First-principles data

WO2 (Fm-3m) was studied in LDA, where its ⟨v_F⟩ equals 2.145 10⁵ m/s.